{"formula": "clean (001)-oriented monoclinic HfO2 surface", "case": "O atom (bonded to O and 2 Hf of the surface) of adsorbed atomic O, surface coverage 0.95 nm⁻²", "xc": "HSE06 ΔSCF on r2SCAN+rVV10 geometries", "remark": "its lab check passed, but had no case like this; the surface is metastable, as it has a lower form; less sure, as electrons probably drifted into a level that the hole pulls down", "O 1s BE (vs. E_vac of the adsorbate-free surface, one-point calibration to experiment) [eV]": 537.92, "XPS chemical shift of O 1s from the substrate component [eV]": 1.87}
{"formula": "amorphous multicomponent oxide with In, Ga and Zn cations in a mole ratio of 1:2:1", "case": "O atom (bonded to 2 Ga and 1 Zn; 2.76 Å from the defect) at interstitial H (charge -1; as a hydroxyl; nearest metals Zn at 2.5 Å, Ga at 2.5 Å, Ga at 2.6 Å, Zn at 2.9 Å and Ga at 3.1 Å)", "xc": "r²SCAN", "remark": "not checked against measurements; a learned potential made the glass; it may ionize in a larger cell; metals trap two of the electrons, and in HSE06 such forms are almost never as stable as charge +1; includes a lasting rearrangement of the glass; without the cell's charged background, about 0.2 eV higher per unit of positive charge; with the core hole its sign may differ", "initial-state contribution to the O 1s binding energy shift from the average over O atoms in the defect-free film [eV]": -0.23, "defect-induced initial-state shift in the O 1s binding energy of the same atom [eV]": -0.23}